formula, space group, case, method, remark, photon energy at which the absorption coefficient reaches 1 μm⁻¹ [eV]
SbPSe3, Cc, -, "r²SCAN+rVV10 with independent particles and HSE06's gap, where absorption reaches 1 per μm", "by direct transitions alone, 0.53 eV above the indirect gap", 1.73
PdICl, P21/c, -, "an independent-particle absorption spectrum (r²SCAN+rVV10, shifted to HSE06's gap)", "by direct transitions alone, 0.03 eV above the indirect gap", 1.95
HgBaSe2, Cmc21, -, "r²SCAN with independent particles and vdW-DF-cx's gap, where absorption reaches 1 per μm", -, 0.95
CsBr2Cl (cesium dibromochloride), Pnma, -, "r²SCAN+rVV10 with independent particles and HSE06's gap, where absorption reaches 1 per μm", "by direct transitions alone, 0.06 eV above the indirect gap", 3.57
delafossite CuScO2, R-3m, "gap: HSE06, wavelength: 589, thickness: 500", "r²SCAN+rVV10 with independent particles and HSE06's gap, where absorption reaches 1 per μm", "by direct transitions alone, 0.05 eV above the indirect gap", 3.64
Nb2TeSI2, Imm2, "gap: G0W0, wavelength: 1064, thickness: 500", "r²SCAN+rVV10 with independent particles and G0W0's gap, where absorption reaches 1 per μm", -, 0.73